Simulation summary

1. Pd₂Nb [Immm, #71]: PBEsol + Boltzmann transport (remark: the same calculation in r2SCAN missed its lab check) electrical resistivity due to phonon scattering at 373 K, current along a 11.0 μΩ·cm, phonon-limited electrical resistivity along b at 373 K 12.2 μΩ·cm, phonon-limited electrical resistivity along c at 373 K 24.8 μΩ·cm, orientationally averaged phonon-limited resistivity at 373 K 14.1 μΩ·cm
2. Zr4Al3 [P6/mmm]: PBEsol + Boltzmann transport (remark: the same calculation in r2SCAN missed its lab check) electrical resistivity due to phonon scattering at 373 K, current along a 42.8 μΩ·cm, phonon-limited electrical resistivity along c at 373 K 21.1 μΩ·cm, orientationally averaged phonon-limited resistivity at 373 K 31.9 μΩ·cm